Calculated properties

Task: estimate the SevenNet-l3i5 (machine-learned potential) result for La2TiZnBiAsO2 (I212121).
Answer: ΔEf -1.77 eV per atom

Task: estimate the TM result for the (001) face of triclinic RbSbS₂ (P1̄, No. 2) (11.5 Å thin film) (remark: doubtful: it includes the strain energy of another functional's geometry).
Answer: surface formation energy 0.20 J/m2

Task: estimate the HSE06 result for SrPbZr2Se6 (Pmn21) (remark: doubtful: it includes the strain energy of another functional's geometry).
Answer: mixing enthalpy with respect to Pnma SrZrSe₃ and Pnma PbZrSe₃ 20.20 meV atom⁻¹

Task: estimate the MACE-MPA-0 (machine-learned potential) result for monoclinic Sc₃CoRh₂Pt₆ (C2/m, No. 12).
Answer: G_VRH 85.78 GPa, isotropic Young's modulus in the Voigt–Reuss–Hill (VRH) scheme 223.1 GPa, ω_max(Γ) of the simulation cell 240.8 cm-1, mixing enthalpy with respect to P4/mmm ScRhPt₂ and P4/mmm ScCoPt₂ 0.507 meV atom⁻¹, Voigt-Reuss-Hill Poisson ratio ν_VRH 0.300 and longitudinal wave velocity of the polycrystalline aggregate 4.658 km/s